Simulation summary

DFT (PBEsol) run on LaRuMnSi2 (I-4m2) finished: B0 = 134 GPa